Compound, Space group, Case, Theory, Result
Ca5AuZn4, P4/mmm, "neutral Ca vacancy (V_Ca) (site 2 of 3), 40-atom cell", HSE06, D(E) averaged from about 0.4 eV below to about 0.4 eV above EF 0.569 states/eV per atom
Ti4V2C3N3, P4mm, "neutral Ti vacancy (Vac_Ti) (site 2 of 4), 48-atom cell", r²SCAN+D3(BJ)-ATM, D(E) averaged from about 0.4 eV below to about 0.4 eV above EF 0.392 states/eV per atom
NbPt2, Immm, -, r²SCAN+SOC, D(E) averaged from about 0.4 eV below to about 0.4 eV above EF 0.545 states/eV per atom
Hf4CN3, C2/m, "neutral C vacancy (V_C), 48-atom cell", r2SCAN, D(E) averaged from about 0.4 eV below to about 0.4 eV above EF 0.272 states/eV per atom
Pd5Al2, C2/c, -, PBEsol, D(E) averaged from about 0.4 eV below to about 0.4 eV above EF 0.408 states/eV per atom; Voigt–Reuss–Hill shear modulus 40.37 GPa; E_VRH 112.4 GPa; isotropic Poisson ratio (VRH) 0.392; polycrystalline longitudinal sound velocity 4.847 km/s; aggregate shear-wave velocity VS 2.039 km/s
TaPt3Se6Te2, P3m1, "neutral Te-on-Pt antisite (Te_Pt) (site 3 of 3), 36-atom cell", LDA, D(E) averaged from about 0.4 eV below to about 0.4 eV above EF 0.407 states/eV per atom
Ti4GaC2Se, P-6m2, -, r²SCAN+SOC, D(E) averaged from about 0.4 eV below to about 0.4 eV above EF 0.322 states/eV per atom
Sr2Pd6BSi, C2/m, "neutral Sr vacancy, 30-atom cell", PBEsol, D(E) averaged from about 0.4 eV below to about 0.4 eV above EF 0.380 states/eV per atom
ZrTa2N4, Cmcm, -, r2SCAN, D(E) averaged from about 0.4 eV below to about 0.4 eV above EF 0.370 states/eV per atom
Nb2Mo6C3N5, P3m1, -, r2SCAN, D(E) averaged from about 0.4 eV below to about 0.4 eV above EF 0.314 states/eV per atom
delafossite PdCoO2, R-3m, "Rh substituting for Pd, 14.3% Rh", r2SCAN, D(E) averaged from about 0.4 eV below to about 0.4 eV above EF 0.196 states/eV per atom
Cu5Au3In, Imm2, -, HISS, D(E) averaged from about 0.4 eV below to about 0.4 eV above EF 0.239 states/eV per atom; ΔH_mix relative to Cu8In (I4/mmm) and Au8In (I4/mmm) -53.30 meV/atom